DFT results

## scission of surface-bound Ir(C2H4)2 into surface-bound Ir(C2H4) and C2H4 on Ir(211)
rev-vdW-DF2 results
d(Ir–C) at the transition state for the bond being cleaved: 2.31 Å
magnitude of the TS imaginary frequency with the slab atoms held fixed: 138 cm-1
net adsorbate charge at the transition state from Bader analysis: -0.03 e
ZPE correction to Ea,fwd: -0.01 eV